Calculated properties

| Crystal | System | Theory | Remark | Lower limit of log10 of the uptake rate on Mo(110) over that on ZnO (150 °C) | Lower limit of log10 of the uptake rate on Mo(110) over that on ZnO (250 °C) | Lower limit of log10 of the uptake rate on Mo(110) over that on ZnO (350 °C) | Upper limit of log10 of the uptake rate on Mo(110) over that on ZnO (150 °C) | Upper limit of log10 of the uptake rate on Mo(110) over that on ZnO (250 °C) | Upper limit of log10 of the uptake rate on Mo(110) over that on ZnO (350 °C) |
|---|---|---|---|---|---|---|---|---|---|
| bare Mo(110) versus hydroxylated wurtzite ZnO(0001), with 5.6 bridging OH per nm² | initial uptake of Mo(CO)6 with no inhibitor, 10 Pa precursor partial pressure | transition-state theory on rev-vdW-DF2//r²SCAN+rVV10 (no better than guessing on published processes) | this method missed its lab check on sticking probabilities; first steps on ideal surfaces, not a film's selectivity; the limits are for a further step that takes 1 s or no time; this approach missed its lab check on selectivity; uptake on Mo(110) may be too high | 5.1 | 5.1 | 5.0 | 6.7 | 9.0 | 9.2 |